First-principles data

pair of neutral N and Cs atoms in vacuum, lowest-lying state found, measured from the free-atom dissociation limit by scalar-relativistic LDA (remark: not checked against measurements) => interaction energy (0.5 Å apart) 780.0 eV, interaction energy (0.6 Å apart) 445.9 eV, interaction energy (0.7 Å apart) 271.0 eV, interaction energy (0.8 Å apart) 170.9 eV, interaction energy (0.9 Å apart) 107.8 eV, interaction energy (1 Å apart) 66.28 eV
an isolated pair of neutral Mn and Ir atoms, lowest electronic state found, relative to the separate atoms by scalar-relativistic Hartree-Fock (remark: not checked against measurements) => interaction energy (0.3 Å apart) 10576.0 eV, interaction energy (0.35 Å apart) 7021.9 eV, interaction energy (0.4 Å apart) 4760.5 eV, interaction energy (0.45 Å apart) 3328.3 eV, interaction energy (0.5 Å apart) 2394.1 eV, interaction energy (0.6 Å apart) 1302.8 eV
an isolated pair of neutral Sc and Zr atoms, lowest electronic state found, relative to the separate atoms by scalar-relativistic LDA (remark: not checked against measurements) => interaction energy (0.25 Å apart) 8871.3 eV, interaction energy (0.3 Å apart) 5858.2 eV, interaction energy (0.35 Å apart) 4041.2 eV, interaction energy (0.4 Å apart) 2779.7 eV, interaction energy (0.45 Å apart) 1980.1 eV, interaction energy (0.5 Å apart) 1457.5 eV
pair of neutral Rh and Re atoms in vacuum, lowest-lying state found, measured from the free-atom dissociation limit by scalar-relativistic CCSD(T) (remark: not checked against measurements) => interaction energy (0.4 Å apart) 7630.2 eV
pair of neutral Sr and Bi atoms in vacuum, lowest-lying state found, measured from the free-atom dissociation limit by scalar-relativistic Hartree-Fock (remark: not checked against measurements) => interaction energy (0.8 Å apart) 745.7 eV, interaction energy (0.9 Å apart) 466.4 eV, interaction energy (1 Å apart) 301.8 eV
system of two uncharged N atoms in free space, lowest-lying state found, measured from the free-atom dissociation limit by scalar-relativistic CCSD(T) (remark: not checked against measurements) => interaction energy (0.05 Å apart) 10183.5 eV, interaction energy (0.07 Å apart) 6527.0 eV, interaction energy (0.1 Å apart) 3924.9 eV, interaction energy (0.125 Å apart) 2771.0 eV, interaction energy (0.15 Å apart) 2036.6 eV, interaction energy (0.2 Å apart) 1193.9 eV
an isolated pair of neutral Zn and Br atoms, lowest electronic state found, relative to the separate atoms by scalar-relativistic r2SCAN (remark: not checked against measurements) => interaction energy (0.6 Å apart) 935.7 eV, interaction energy (0.7 Å apart) 542.6 eV, interaction energy (0.8 Å apart) 304.8 eV, interaction energy (0.9 Å apart) 178.4 eV, interaction energy (1 Å apart) 108.7 eV, interaction energy (1.1 Å apart) 68.13 eV
an isolated pair of neutral Zn and Ba atoms, lowest electronic state found, relative to the separate atoms by scalar-relativistic PBE0 (remark: not checked against measurements) => interaction energy (0.3 Å apart) 9899.7 eV, interaction energy (0.35 Å apart) 6679.0 eV, interaction energy (0.4 Å apart) 4672.3 eV, interaction energy (0.45 Å apart) 3278.2 eV, interaction energy (0.5 Å apart) 2354.6 eV, interaction energy (0.6 Å apart) 1312.0 eV
an isolated pair of neutral Ru and Os atoms, lowest electronic state found, relative to the separate atoms by scalar-relativistic LDA (remark: not checked against measurements; lacks spin-orbit coupling, which matters here) => interaction energy (1.8 Å apart) -4.589 eV, interaction energy (2 Å apart) -5.864 eV
pair of neutral F and Ru atoms in vacuum, lowest-lying state found, measured from the free-atom dissociation limit by scalar-relativistic PBE0 (remark: not checked against measurements) => interaction energy (0.5 Å apart) 789.9 eV, interaction energy (0.6 Å apart) 425.3 eV, interaction energy (0.7 Å apart) 233.0 eV, interaction energy (0.8 Å apart) 132.9 eV, interaction energy (0.9 Å apart) 78.56 eV, interaction energy (1 Å apart) 46.87 eV
an isolated pair of neutral Ge and Ta atoms, lowest electronic state found, relative to the separate atoms by scalar-relativistic r2SCAN (remark: not checked against measurements) => interaction energy (0.8 Å apart) 464.2 eV, interaction energy (0.9 Å apart) 281.9 eV
an isolated pair of neutral Ar and V atoms, lowest electronic state found, relative to the separate atoms by scalar-relativistic Hartree-Fock (remark: not checked against measurements) => interaction energy (1.1 Å apart) 59.03 eV, interaction energy (1.2 Å apart) 41.93 eV, interaction energy (1.3 Å apart) 29.96 eV, interaction energy (1.4 Å apart) 21.45 eV, interaction energy (1.5 Å apart) 15.19 eV, interaction energy (1.6 Å apart) 10.67 eV